compound, case, method, remark, Hf···O separation of the attacked centre and the leaving atom [Å], "Hf(attacked)–H(attacking, from the molecule) distance [Å]", internuclear distance r between the attacking and transferred H atoms of the molecule [Å], d(O_leaving–H_transferred) [Å]
amorphous HfAl2O5 network, "reaction Hf-O + H2 → Hf-H + H-O of one molecule with one Hf-O bond, product, typical 2.11 Å bond, attacked Hf [8 O], leaving O [2 Al, 1 Hf, 106° and 113° to the bond]", r2SCAN+rVV10, a learned potential made the glass; other bonds change too; the attacked bond doesn't fully break, 2.29, 1.84, 2.14, 1.03